Computed values

rev-vdW-DF2 predicts that the reaction Ru(CH2CHCHCH2)(PhEt)* → Ru(PhEt)* + CH2CHCHCH2* on Ru(0001) precovered with 3.8 NH per nm² (1.59 nm² cell, PhEt: ethylbenzene) (remark: this method missed its lab check on clean surfaces' barriers; the barrier may be far too high, as the path may not begin at the reactant's lowest pose; DFT didn't follow the whole path) has an energy of the transition state relative to the gas-phase reactant of -1.53 eV and an energy of the transition state less that on the clean surface, both relative to the gas of 1.34 eV. RPBE//rev-vdW-DF2 gives the reaction HCOOH* → HCOO* + H* on Mo(110) with 1.1 toluene per nm² preadsorbed (1.75 nm² of surface per periodic cell) (remark: any barrier to entering the layer is left out) an energy of the transition state relative to the gas-phase reactant of -0.01 eV.